DFT results

| Formula | Space group | Case | Functional | Result |
|---|---|---|---|---|
| Au4Co3IrTe8 | No. 166 | - | PBEsol+DMFT | calculated band gap 0.00 eV |
| C20H20F6O4PS12 | No. 2 | 6 GPa | optB86b-vdW | near-Fermi-level density of states (DOS, window half-width ≈ 0.4 eV) 0.054 states/eV per atom |
| ordered LaAgAl0.5In0.5Ga2 | No. 25 | - | WC | near-Fermi-level density of states (DOS, window half-width ≈ 0.2 eV) 0.287 states/eV per atom |
| BeAg2SiTe3S | No. 1 | - | r2SCANh | calculated band gap 2.10 eV |